First-principles data

compound; space group; theory; bulk elastic modulus [GPa]
Ca5Pd2Si; I4/mcm; r2SCAN; 42
MgTi2O4 (magnesium titanium oxide); I41/a, No. 88; r2SCAN+U; 163
AgBi5Se8 (silver bismuth selenide); F-43m, No. 216; r2SCAN+rVV10; 51
BaSnF6 (barium hexafluorostannate); R-3, No. 148; r2SCAN; 43
Rb2ZrAs2S6; P-3, No. 147; r2SCAN+rVV10; 35
KMn(CN)3; P21/c, No. 14; r2SCAN; 26
Li3Zr4F19; P-1; r2SCAN; 38
HgSb2; P-3m1; r2SCAN+rVV10; 33